Calculated properties

Compound & Space group & Method & Superconducting critical temperature T_c at μ* = 0.10 [K] & Superconducting critical temperature T_c at μ* = 0.16 [K] \\
\hline
SrAg5 & P6/mmm & r²SCAN & 0.00 & 0.00 \\
ordered Hf0.5Ti0.5N & R-3m & PBEsol + SOC & 11 & 5.4 \\
NiSi2 & Fm-3m & r²SCAN & 0.00 & 0.00 \\
ThAu2Al2 & P4/nmm & PBEsol + SOC & 0.30 & 0.00 \\
CaSn3 & Pm-3m & PBEsol + SOC & 0.59 & 0.10 \\
Nb3N2 & R-3c & r²SCAN & 11 & 5.6 \\
Ca3PtAl3Ge2 & P-62m & r²SCAN & 0.00 & 0.00 \\
L12 LaPb3 & Pm-3m & PBEsol + SOC & 4.3 & 2.6 \\
La2Ir2Cu & Immm & r²SCAN & 2.3 & 1.1 \\
Heusler Cu2HfAl & Fm-3m & r²SCAN & 0.13 & 0.00 \\
La5PtSe4 & I4/mmm & PBEsol + SOC & 0.00 & 0.00 \\
Y3Pd4 & R-3 & r²SCAN & 0.00 & 0.00 \\